With PBEsol, we obtain for monoclinic ZrO$_2$ in C2/m, no. 12 a mean distance from the Zr site to its first shell of neighbours of 2.086 Å.